When H2* on CH2CHCH2-precovered Mo(321), 2.7 CH2CHCH2 nm⁻² (1.11 nm² cell) is calculated with rev-vdW-DF2 (remark: this method missed its lab check on clean surfaces; it may split as it lands), the ΔE_ads relative to the clean surface (positive = weaker adsorption) is 0.22 eV.

We ran r2SCAN+rVV10//rev-vdW-DF2 on Si2H6 on Me-amd-precovered Ni/Si-terminated NiSi(111) (1.9 Me-amd/nm²) (1.54 nm² cell, Me-amd: N,N'-dimethylacetamidinate) (remark: the same calculation in rev-vdW-DF2 missed its lab check on clean surfaces; an adsorbed state may be short-lived; the search may have missed a lower arrangement of the layer; the clean surface's cell may differ in width; it binds differently on the clean surface) and found that its ΔE_ads relative to the clean surface (positive = weaker adsorption) is 0.08 eV.

We ran optB88-vdW//rev-vdW-DF2 on H2O adsorbed on Ru(0001) precovered with 1.3 dmbd per nm² (1.59 nm² cell, dmbd: 2,3-dimethylbutadiene) (remark: the same calculation in rev-vdW-DF2 missed its lab check on clean surfaces; the clean surface's cell may differ in width) and found that its ΔE_ads relative to the clean surface (positive = weaker adsorption) is 0.03 eV.

When Ir(MeCp)(cod) adsorbed on Ir(111) precovered with 3.7 NH per nm² (1.61 nm² cell, cod: 1,5-cyclooctadiene) is calculated with optB88-vdW//rev-vdW-DF2 (remark: the same calculation in rev-vdW-DF2 missed its lab check on clean surfaces; the layer has a lower arrangement that the search missed; the search may have missed a lower arrangement of the layer; it binds differently on the clean surface), the ΔE_ads relative to the clean surface (positive = weaker adsorption) is 0.09 eV.

When NH3 on rhodium(111) with a Me-amd precoverage of 2.5 per nm² (1.57 nm² cell, Me-amd: N,N'-dimethylacetamidinate) is calculated with RPBE//rev-vdW-DF2 (remark: the same calculation in rev-vdW-DF2 missed its lab check on clean surfaces; the clean surface's cell may differ in width), the ΔE_ads relative to the clean surface (positive = weaker adsorption) is 0.54 eV.

We ran r2SCAN+rVV10//rev-vdW-DF2 on Al(C2H5)3 adsorbed on Al-terminated RuAl(100) precovered with 7.4 CO per nm² (1.07 nm² cell) (remark: the same calculation in rev-vdW-DF2 missed its lab check on clean surfaces; the layer rearranges into a lower form than its reference; it binds differently on the clean surface) and found that its ΔE_ads relative to the clean surface (positive = weaker adsorption) is 0.46 eV.